DFT results

Formula; System; Theory; Remark; E_TS − E_IS, with the adsorbed reactant as initial state [eV]; Reverse barrier height, E_b,rev, from products at infinite separation on the surface [eV]
reaction Ni(Cp)* → Ni(cyclo[CCHCHCHCH])* + H* on Al/Ni-terminated NiAl(110) precovered with 3.2 I per nm²; periodic surface cell of 0.94 square nanometres; rev-vdW-DF2; "this method missed its lab check on clean surfaces' barriers; the barrier may be too high, as the path starts above the reactants' lowest state"; 2.00; 1.05